Calculated properties

[r²SCAN] amorphous InGaZnO4 (cooled at 270 K/ps), O atom (bonded to 2 In, 1 Ga and 1 Zn; 2.69 Å from the defect) at an O vacancy holding one H (charge +1; as H on metal; the missing O was bonded to 2 In and 1 Ga; nearest metals Ga at 1.5 Å, In at 2.2 Å, In at 2.7 Å, Ga at 3.5 Å and Ga at 3.6 Å) (remark: not checked against measurements; a learned potential made the glass; without the cell's charged background, about 0.2 eV higher per unit of positive charge; with the core hole its sign may differ): O 1s binding energy shift in the initial-state approximation, relative to the O mean in the pristine film = 0.24 eV, defect-induced initial-state shift in the O 1s binding energy of the same atom = -0.19 eV